Calculated properties

[rev-vdW-DF2] cadmium tantalum sulfide CdTaS2 (P-6m2): theoretical density = 7.24 g cm⁻³, DOS at E_F = 0.51 per eV per atom